Compound & System & Theory & Mean interatomic distance of the C-Cu bonds to the surface [Å] & Mean Q$_{Bader}$ of a molecule's largest adsorbed fragment [e] & Change in cell dipole moment relative to the uninhibited surface, positive with the positive end outward [e Å] \\
\hline
clean (111) surface of copper & inhibitor layer of 1,3-diisopropylimidazol-2-ylidene (bound by IiPr → IiPr*), inhibitor coverage 0.7 nm⁻² (molecules), 1.48 nm² cell & r2SCAN+rVV10 & 2.00 & 0.12 & 1.17 \\